TbAl2 (Fd-3m): calculated and measured properties

Density. Calculations give 5.8 g/cm³ with BEEF-vdW and 5.84 g/cm³ with DFT-r2SCAN. Experiment gives 5.807 g/cm³ (X-ray density).

Lattice constant a. Calculations give 7.774 Å with DFT-PBEsol. In the lab it is 7.867 Å (Cu2Mg type) and 7.87 Å.